* tetragonal MgHf2Ni9 (P4/mmm): r²SCAN magnetic moment 0.1 μ_B/atom
* orthorhombic Mg2PN3 (Cmc21), Si_P defect: r2SCAN, against HSE06's band edges acceptor CTL w.r.t. VBM 0.74 eV, depth ΔE of the deepest defect level from the closer of E_c and E_v 0.74 eV
* rhombohedral Li3Ca2 (R-3m), (0001)-oriented surface: RPBE N adsorption energy (RPBE) -1.29 eV
* wurtzite AlN (P63mc): DD-RSH-CAM computed VBM–CBM gap 6.5 eV; vs experimental value: band gap 6.2 eV (wurtzite, 300 K, direct)
* tetragonal LaMg12 (I4/mmm): r²SCAN crystal density 2.29 g cm⁻³, signed distance to the hull of all other phases (positive above) -2 meV atom⁻¹, cohesive energy (E_coh) 1.95 eV per atom, DOS at the Fermi level 0.37 per eV per atom
* Cd2TeSe (P-4m2): r²SCAN formation energy -0.7 eV per atom
* tetragonal Th2Tl (I4/mcm), (3 3 2)-oriented surface: PBEsol surface energy σ 1.2 J/m^2
* monoclinic BaBi2O4 (C2/m): G0W0@r2SCAN, before the exciton computed G₀W₀ quasiparticle gap (excitonic effects neglected) 4.18 eV